When a C atom (in a molecule with no bond to the surface; bonded to 2 C and 2 Co) of intact adsorbed dicobalt hexacarbonyl tert-butylacetylene on (0001) face of beta-Si3N4 bearing 6.0 NH2 and 6.0 NH species per square nanometre (coverage 0.67 per nm²) is calculated with r2SCAN ΔSCF on r2SCAN+rVV10 geometries (remark: its lab check passed, but had no case like this; less sure, as electrons probably drifted into a level that the hole pulls down), the C 1s BE (vs. E_vac of the adsorbate-free surface, one-point calibration to experiment) is 289.35 eV.
When a C atom (bonded to 3 H and O) of intact adsorbed MeOH on (001)-oriented monoclinic HfO2 after surface hydroxylation (7.6 × 10¹⁴ OH/cm² in bridging sites) (coverage 0.95 per nm²) is calculated with HSE06 ΔSCF on r2SCAN+rVV10 geometries (remark: its lab check passed, but had no case like this), the C 1s BE (vs. E_vac of the adsorbate-free surface, one-point calibration to experiment) is 292.22 eV.
We ran HSE06 ΔSCF on r2SCAN+rVV10 geometries on a C atom (in C4H13MoN2O; bonded to 3 H and N; one of 4 alike) of the adsorbed product of the step O-Mo(NMe2)3* + H2O → O-Mo(NMe2)2(OH)* + HNMe2 (earlier: Mo(NMe2)4 binds at O-H and loses NMe2 as HNMe2) on (101)-oriented α-cristobalite SiO2 with a single-silanol surface concentration of 4.9 × 10¹⁴ cm⁻² (coverage 0.61 per nm²) (remark: its lab check passed, but had no case like this; not fully relaxed in its magnetic state; the product may have lower forms) and found that its C 1s BE (vs. E_vac of the adsorbate-free surface, one-point calibration to experiment) is 291.06 eV.
When a C atom (in C6H18N3Zr; bonded to 3 H and N; one of 6 alike) of the adsorbed product of the step O-H* + Zr(NMe2)4 → O-Zr(NMe2)3* + HNMe2 on (001)-oriented monoclinic ZrO2 after surface hydroxylation (7.5 × 10¹⁴ OH/cm² in bridging sites) (coverage 0.93 per nm²) is calculated with PBEsol ΔSCF on r2SCAN+rVV10 geometries (remark: its lab check passed, but had no case like this; the product may have lower forms), the C 1s BE (vs. E_vac of the adsorbate-free surface, one-point calibration to experiment) is 290.38 eV.
We ran r2SCAN ΔSCF on r2SCAN+rVV10 geometries on a C atom (in a molecule with no bond to the surface; bonded to 3 H and C; one of 3 alike) of intact adsorbed dicobalt hexacarbonyl tert-butylacetylene on hydroxyl-covered (0001) face of alpha-Al2O3 bearing 15.3 bridged OH groups per square nanometre (coverage 0.73 per nm²) (remark: its lab check passed, but had no case like this) and found that its C 1s BE (vs. E_vac of the adsorbate-free surface, one-point calibration to experiment) is 289.48 eV.
We ran r2SCAN ΔSCF on r2SCAN+rVV10 geometries on a C atom (bonded to 3 H and C; 2.8 Å above the adsorbate-free surface's top heavy atom) of intact adsorbed dicobalt hexacarbonyl tert-butylacetylene on bare Cu(111) slab (coverage 0.67 per nm²) (remark: its lab check passed, but had no case like this; partly dissociated, with a bond stretched by over 18%) and found that its C 1s binding energy (referenced to the Fermi level, calibrated to one measured line) is 283.91 eV.
We ran RPBE ΔSCF on r2SCAN+rVV10 geometries on a C atom (bonded to 2 F, and to 2 Ru of the surface) of intact adsorbed CF2 on H-covered Ru(0001) (θ = 1 ML, fcc sites) (coverage 0.99 per nm²) (remark: its lab check passed, but had no case like this; at best metastable, as a reacted form is lower; a bond of the surface opens) and found that its C 1s binding energy (referenced to the Fermi level, calibrated to one measured line) is 287.05 eV.
When a C atom (bonded to H and 2 C, and to Mo of the surface; C-C 1.43 to 1.47 Å, C-surface Mo 2.49 Å; one of 3 alike) of intact adsorbed SiPh(OMe)3 on bare Mo(110) slab (coverage 0.65 per nm²) is calculated with r2SCAN ΔSCF on r2SCAN+rVV10 geometries (remark: its lab check passed, but had no case like this), the C 1s binding energy (referenced to the Fermi level, calibrated to one measured line) is 284.68 eV.
We ran PBEsol ΔSCF on r2SCAN+rVV10 geometries on a C atom (in C2H6Al; bonded to 3 H and Al; one of 2 alike) of the adsorbed product of the step AlMe3 → AlMe2* + Me* on W(110)-(2×1)-O (θ = 1/2, 3-fold hollow sites) (coverage 0.88 per nm²) (remark: its lab check passed, but had no case like this; the product may have lower forms) and found that its C 1s binding energy (referenced to the Fermi level, calibrated to one measured line) is 283.27 eV.
When a C atom (in C4H10Ga; bonded to 3 H and C; one of 2 alike) of the adsorbed product of the step O-H* + GaEt3 → O-GaEt2* + C2H6 on hydroxylated rutile SnO2(110), with 4.7 terminal OH and 4.7 bridging OH per nm² (coverage 0.78 per nm²) is calculated with HSE06 ΔSCF on r2SCAN+rVV10 geometries (remark: its lab check passed, but had no case like this; the product may have lower forms), the C 1s BE (vs. E_vac of the adsorbate-free surface, one-point calibration to experiment) is 289.51 eV.